First-principles data

crystal	system	method	remark	result
Ga vacancy containing 3 extra H near the interface of an amorphous Al<sub>2</sub>O<sub>3</sub> film on amorphous InGaZnO<sub>4</sub>	a-InGaZnO<sub>4</sub> side of interface 1, d = 0.4 Å	TASK	one site in one model; one charge is only metastable; the same calculation in HSE06 missed its lab check	E<sub>t</sub> − E<sub>v</sub> (+1/0), a-InGaZnO<sub>4</sub> -0.32 eV
W on Ga's site with added H near the interface of amorphous SiO2 on amorphous InGaZnO4 (model 2)	2.5 Å into the amorphous InGaZnO4 from interface 1	HSE06	one site in one model; one charge is only metastable; the glass itself may hold the carrier; the passivant doesn't stay bonded at the defect; includes a wider rearrangement of the stack; an unsure charge correction; its depth differs with its charge; this method missed its lab check	E<sub>t</sub> − E<sub>v</sub> (+4/+3), a-InGaZnO<sub>4</sub> 3.23 eV; E<sub>t</sub> − E<sub>v</sub> (+4/+2), a-InGaZnO<sub>4</sub> 2.78 eV; E<sub>t</sub> − E<sub>v</sub> (+2/+1), a-InGaZnO<sub>4</sub> 3.05 eV
O_i near the a-HfO<sub>2</sub>/a-InGaZnO<sub>4</sub> interface	distance to interface 1 = 3.9 Å, in a-HfO<sub>2</sub>, local coordination 3 Hf + 1 O at q = +2, 3 Hf at q = -2	r2SCAN	one site in one model; a metastable level in HSE06; the glass itself may hold the carrier; not converged with the cell's size; the same calculation in HSE06 missed its lab check	E<sub>t</sub> − E<sub>v</sub> (+1/0), a-InGaZnO<sub>4</sub> 0.92 eV